Calculated properties

formula	space group	system	experimental value	functional	remark	result
orthorhombic MnFePtNi intermetallic	Pmmm, no. 47	(001) in-plane biaxial strain of +2.4%	-	DFT (LDA)	-	density of states within about 0.4 eV of the Fermi energy 1.099 states/eV per atom; largest atomic spin magnetic moment 2.813 μB; strain-induced change in total energy 12.09 meV atom⁻¹; average of the two in-plane principal stresses (tension taken as positive) 6.521 GPa
trigonal AlB5N5P	P3m1, no. 156	-	-	DFT (LDA)	-	density of states within about 0.4 eV of the Fermi energy 0.267 states/eV per atom
TiPt3SSe7	P3m1	+1.2% biaxial strain in the (11-20) plane	-	PBE+D3(BJ)	-	density of states within about 0.4 eV of the Fermi energy 0.293 states/eV per atom; spin polarisation of the electronic states near the Fermi level 8.61 %; largest atomic spin magnetic moment 0.097 μB; strain-induced change in total energy 1.973 meV atom⁻¹; average of the two in-plane principal stresses (tension taken as positive) 1.287 GPa
monoclinic Co6HfZr2Si6 (cobalt hafnium zirconium silicide)	C2/m, no. 12	(001) in-plane biaxial strain of +1.6%	-	DFT-r2SCAN	-	density of states within about 0.4 eV of the Fermi energy 0.534 states/eV per atom; average of the two in-plane principal stresses (tension taken as positive) 6.148 GPa
hexagonal WMo7N8 (tungsten molybdenum nitride)	P-6m2, no. 187	-	-	DFT-PBEsol	doubtful: the average over energy may be far from the value at the Fermi level itself, and can even change the other way	density of states within about 0.4 eV of the Fermi energy 0.394 states/eV per atom
hexagonal Ti3MoS8 (titanium molybdenum sulfide)	P-6m2, no. 187	-	-	DFT (LDA)	doubtful	density of states within about 0.4 eV of the Fermi energy 0.294 states/eV per atom
tetragonal Co10B4CTe	I422, no. 97	(001) in-plane biaxial strain of -2%	-	DFT-PBE	-	density of states within about 0.4 eV of the Fermi energy 0.955 states/eV per atom; spin polarisation of the electronic states near the Fermi level -20.90 %; largest atomic spin magnetic moment 0.367 μB; strain-induced change in total energy 9.058 meV atom⁻¹; average of the two in-plane principal stresses (tension taken as positive) -7.763 GPa
monoclinic HfMo2IrO8 (hafnium molybdenum iridium oxide)	C2/m, no. 12	-	-	TPSS	-	density of states within about 0.4 eV of the Fermi energy 0.280 states/eV per atom; spin polarisation of the electronic states near the Fermi level 75.27 %; largest atomic spin magnetic moment 1.325 μB
orthorhombic MnSe2 (manganese selenide)	Pnma, no. 62	-	MnSe2 (cubic, Pa-3): ordered moment = 5 μB (for Mn, 4.2 K)	LAK	-	density of states within about 0.4 eV of the Fermi energy 0.310 states/eV per atom; largest atomic spin magnetic moment 3.101 μB
tetragonal Hf2Ta3Nb2C7 (hafnium tantalum niobium carbide)	I4mm, no. 107	(001) in-plane biaxial strain of +1%	-	DFT-PBEsol	-	density of states within about 0.4 eV of the Fermi energy 0.305 states/eV per atom; strain-induced change in total energy 5.228 meV atom⁻¹; average of the two in-plane principal stresses (tension taken as positive) 7.272 GPa
Ti3MoAl8	Imm2	+3% biaxial strain in the (001) plane, other dimensions held	-	DFT-PBE	-	density of states within about 0.4 eV of the Fermi energy 0.592 states/eV per atom
orthorhombic WNb2ReS8 (tungsten niobium rhenium sulfide)	Pmm2, no. 25	-	-	r2SCAN+rVV10	-	density of states within about 0.4 eV of the Fermi energy 0.251 states/eV per atom